With r2SCAN+rVV10, we obtain for YGa2(11-20) grown on cubic C(110) a shortest distance across of 2.04 Å.
Calculations on Hf2S(10-10) grown on TlBr(110) with r2SCAN+rVV10 yield a shortest distance across of 2.65 Å and an interface dipole of 0.467 eV.